First-principles data

compound	symmetry	case	theory	remark	E<sub>vac</sub> − E<sub>F</sub> [eV]
Ta3NbV	C2/m	(100) surface, 6.6 Å film	r2SCAN+SOC	-	3.73
barium indium germanide Ba<sub>3</sub>In<sub>2</sub>Ge<sub>2</sub>	Immm	(100) facet, 8.9 Å film	PBEsol	-	2.99
palladium gold tin antimonide Pd<sub>3</sub>AuSn<sub>2</sub>Sb<sub>6</sub>	R-3	(0001) facet, 7.5 Å film	N12	doubtful: the k-mesh, or the interpolation on it, may be too coarse	4.18
indium telluride In<sub>2</sub>Te	-	film, in (100) orientation,, about 9 Å thick	r2SCAN	doubtful	4.16
silver rhodium bromide Ag<sub>2</sub>RhBr<sub>6</sub>	P-31m	2D sheet, 1 layer	mBEEF	-	6.75
ScPdGa	P-62m	(10-10) surface, 18.9 Å film	WC	-	3.46
Zr-Ta-Nb compound ZrTa<sub>8</sub>Nb<sub>2</sub>	C2/m	(001) facet, 7.1 Å film	HSE06	-	3.83
scandium nickel carbide ScNiC<sub>2</sub>	P4/nmm	(100) facet, 5.0 Å film	HSE06	-	3.68
NiAu	P4/nmm	(001) surface, 6.9 Å film	optPBE-vdW	-	5.22
ordered HfS<sub>1.75</sub>Se<sub>0.25</sub>	-	neutral sulfur monovacancy (V<sub>S</sub>) (site 2 of 7) in a sheet, 36-atom cell	HSE06	-	4.76
La2Sb	P4/nmm	(101) surface, 8.2 Å film	r2SCAN+SOC	-	2.34
TaRu5	P-62m	(10-10) surface, 8.2 Å film	r2SCAN	-	4.49